First-principles data

[harmonic transition-state theory on RPBE//rev-vdW-DF2] conversion of adsorbed H2O and adsorbed iodine into adsorbed HI and adsorbed OH on Cu(111): log10 of the forward reaction rate per site in s⁻¹ at unit coverages and 200 °C = -5.8, log10 of the forward reaction rate per site in s⁻¹ at unit coverages and 300 °C = -2.6, log10 of the forward reaction rate per site in s⁻¹ at unit coverages and 400 °C = -0.4, lg(k_rev/s⁻¹) at 300 °C, site-normalised, unit coverages = 12.1
[harmonic transition-state theory on r²SCAN+rVV10//rev-vdW-DF2] CHC* → CH* + C* on Ru(10-11) (remark: the same calculation in rev-vdW-DF2 missed its lab check on barriers): 200 °C forward rate constant, log10(k/s⁻¹) = 7.7, 300 °C forward rate constant, log10(k/s⁻¹) = 8.6, 400 °C forward rate constant, log10(k/s⁻¹) = 9.3, lg(k_rev/s⁻¹) at 300 °C, site-normalised, unit coverages = -2.0
[harmonic transition-state theory on r²SCAN+rVV10//rev-vdW-DF2] decomposition of adsorbed CH3N(C)CH2CHNC to adsorbed CH3N(C)CH2CH and adsorbed CN on Al/Co-terminated CoAl(110) (remark: the same calculation in rev-vdW-DF2 missed its lab check on barriers; the slab's lower magnetic state isn't used): 200 °C forward rate constant, log10(k/s⁻¹) = 5.5, 300 °C forward rate constant, log10(k/s⁻¹) = 6.9, 400 °C forward rate constant, log10(k/s⁻¹) = 7.8
[harmonic transition-state theory on rev-vdW-DF2] bond-breaking step that turns adsorbed CH3 into adsorbed CH2 plus hydrogen adatom on Hf/N-terminated HfN(100) (remark: this method missed its lab check on barriers; the program warned about an electronic state): 200 °C forward rate constant, log10(k/s⁻¹) = -3.0, 300 °C forward rate constant, log10(k/s⁻¹) = -0.3, 400 °C forward rate constant, log10(k/s⁻¹) = 1.5, lg(k_rev/s⁻¹) at 300 °C, site-normalised, unit coverages = 6.2
[harmonic transition-state theory on optB88-vdW//rev-vdW-DF2] Cl loss from adsorbed MoO2Cl2 to give MoO2Cl* and Cl* on β-Mo2N(001) with Mo/N termination (remark: the same calculation in rev-vdW-DF2 missed its lab check on barriers; it probably has a faster way to split): 200 °C forward rate constant, log10(k/s⁻¹) = 9.3, 300 °C forward rate constant, log10(k/s⁻¹) = 9.9, 400 °C forward rate constant, log10(k/s⁻¹) = 10.4, lg(k_rev/s⁻¹) at 300 °C, site-normalised, unit coverages = 12.0, log10 of the reactive sticking probability at 300 °C = 0.0
[harmonic transition-state theory on optB88-vdW//rev-vdW-DF2] bond-breaking step that turns adsorbed Al(C2H5)2F into adsorbed Al(C2H5)2 plus fluorine adatom on Al/Ni-terminated NiAl(110) (remark: the same calculation in rev-vdW-DF2 missed its lab check on barriers): 200 °C forward rate constant, log10(k/s⁻¹) = 7.6, 300 °C forward rate constant, log10(k/s⁻¹) = 8.6, 400 °C forward rate constant, log10(k/s⁻¹) = 9.3, lg(k_rev/s⁻¹) at 300 °C, site-normalised, unit coverages = 12.8, log10 of the reactive sticking probability at 300 °C = 0.0
[harmonic transition-state theory on r²SCAN+rVV10//rev-vdW-DF2] the reaction CH3N(CH)CH2* → CH3N(CH)CH* + H* on Ni(111) (remark: the same calculation in rev-vdW-DF2 missed its lab check on barriers): 200 °C forward rate constant, log10(k/s⁻¹) = 9.7, 300 °C forward rate constant, log10(k/s⁻¹) = 10.5, 400 °C forward rate constant, log10(k/s⁻¹) = 11.0, lg(k_rev/s⁻¹) at 300 °C, site-normalised, unit coverages = 8.1
[harmonic transition-state theory on RPBE//rev-vdW-DF2] the reaction SiCl2F2* → SiCl2F* + F* on Ni/Si-terminated NiSi(111) (remark: the saddle is mainly another motion than the bond's breaking; the reactant is unbound in this method, so this means little): 200 °C forward rate constant, log10(k/s⁻¹) = 2.7, 300 °C forward rate constant, log10(k/s⁻¹) = 4.3, 400 °C forward rate constant, log10(k/s⁻¹) = 5.4